The etch step (*O)2SiF(OH) + HF(g) + NH3(g) → (*O)SiF2(OH) + *OH + NH3(g) (HF breaking the Si-O back bond, with NH3 as the proton's relay) on α-quartz SiO2(0001) with 9.7 geminal silanols per nm² (1.44 nm² cell) was studied in ωB97M-V//r2SCAN+rVV10 with a CCSD(T) cluster correction (remark: r2SCAN+rVV10 missed its lab check on barriers), where its reaction barrier with respect to the path's starting point equals 1.20 eV, its TS energy relative to separated reactants equals 0.06 eV, its reverse activation energy from an intermediate equals 0.62 eV and its overall activation energy with desorption included, taken as the largest climb from any state to a later one equals 1.20 eV.